Q: What does transition-state theory on r2SCAN+rVV10 give for 1-octanethiol adsorbed on Ru(0001) (clean surface) (1.57 nm² of surface per supercell) (remark: crowded by its periodic images)?
A: The Arrhenius activation energy Ea,des for desorption of the intact molecule, T = 250 °C is 2.68 eV, the log10 of the prefactor of molecular desorption in s⁻¹ at 250 °C is 20.3, the log10 of the first-order rate constant for molecular desorption in s⁻¹ at 150 °C is -11.7, the log10 of the first-order rate constant for molecular desorption in s⁻¹ at 250 °C is -5.6, the log10 of the first-order rate constant for molecular desorption in s⁻¹ at 350 °C is -1.4 and the log10 of the first-order rate constant for molecular desorption in s⁻¹ at 450 °C is 1.5.